DFT results

crystal & space group & case & functional & remark & result & measured \\
\hline
V2Se3Te & R3m & - & rVV10 & - & formation energy -0.53 eV/atom & - \\
CaP$_2$GeO$_6$ & R$\bar{3}$ & - & HSE06 hybrid DFT & doubtful: the cell's symmetry or starting geometry may have kept it from a lower structure & calculated band gap 0.00 eV & - \\
Be$_2$Cd$_3$SSe$_4$ & I$\bar{4}$m2 & biaxially strained by +3% in the (001) plane & evGW0@r²SCAN & - & calculated band gap 2.26 eV & - \\
NiTaMo$_4$ & Cmmm & - & PET-OMat-S (machine-learned potential) & - & lowest optical phonon at the zone centre (negative if imaginary) 107.0 cm⁻¹ & - \\
Hg3S2Se & P63mc & +2% biaxial strain in the (0001) plane & Stillinger-Weber (force field) & - & volume 26.6 Å³/atom & - \\
FeS6F2 & P-1 & spins ferromagnetic & MS0 & - & largest spin moment on one atom 3.615 μB & - \\
Li$_2$MoO$_4$ (lithium molybdate) & Fd$\bar{3}$m & - & HSE06 hybrid DFT & - & density 3.850 g/cm³; mean distance to the nearest neighbour 1.872 Å; lattice constant a 8.433 Å; mean distance from the Li site to its 6 nearest neighbours 2.145 Å & a = 8.434 Å (spinel, high-temperature phase, phenakite type under normal conditions); Li2MoO4 (R-3): density 3.03 g/cm³ (single crystal) \\
W$_2$VS$_5$Te & P3m1 & - & PBEsol+DMFT & - & largest lasting moment of a d shell in the paramagnet 0.520 μB; largest instantaneous moment of a d shell 1.828 μB; mass enhancement of the quasiparticles 1.492 & - \\
Sr$_4$PBiO & I4mm & - & SCAN+rVV10 & - & volume 29.1 Å³/atom & - \\
PdV$_2$S$_2$Se$_4$ & C2/m & - & HSE06+D3(BJ) & - & density of states within about 0.2 eV of the Fermi level 0.165 states/eV per atom & - \\
PtTi$_2$Se$_2$Te$_4$ & P$\bar{6}$m2 & - & HSE06 hybrid DFT & doubtful: it includes the strain energy of another functional's geometry & formation energy -0.49 eV/atom & - \\
MoCu$_3$ & Pmmn & - & BEEF-vdW & - & reflectance at 589 nm 54.84 %; refractive index at 589 nm 3.090; extinction coefficient at 589 nm 3.262; refractive index at 193 nm 1.315; extinction coefficient at 193 nm 1.949 & - \\